DFT results

Crystal; Case; Method; Remark; Result
α-cristobalite SiO2(101) surface with 4.9 single silanol groups per nm²; band of the O-H stretch of hydrogen-bonded OH bonded to Hf and Si (one mode per cell) at the reacting site before the step O-HfCl3* + HCOOH → O-HfCl2(O2CH)* + HCl (earlier: HfCl4 binds at O-H and loses Cl as HCl), A_cell = 1.6 nm²; rev-vdW-DF2; not checked against measurements; surface-normal component of the infrared intensity per cell 0.4 km/mol
otherwise H-passivated Si(001)-(2×1) surface; band of the rock of BH2 bonded to two Si (one mode per cell) at the reacting site after the step BH3(g) → BH2* + H* (at neighbouring atoms of two dimers in one row (bare Si and bare Si)), A_cell = 2.4 nm²; DFT-PBEsol; "not checked against measurements; the product may have lower forms; rough, from few k-points"; IR band intensity per simulation cell (sum over both field directions parallel to the surface) 100 km/mol
β-Si3N4(0001) functionalized with NH2 at 6.0/nm² and NH at 6.0/nm²; "band of the skeletal bend at C bonded to three C and N (mixed with the skeletal bend at Mo bonded to four N; rock of CH3 bonded to C; one mode per cell) at the reacting site after the step N-H* + Mo(NtBu)2(NMe2)2 → N-Mo(NtBu)2(NMe2)* + HNMe2, A_cell = 1.5 nm²"; DFT-PBEsol; "not checked against measurements; the product may have lower forms; rough, from few k-points"; IR band intensity per simulation cell (sum over both field directions parallel to the surface) 7.1 km/mol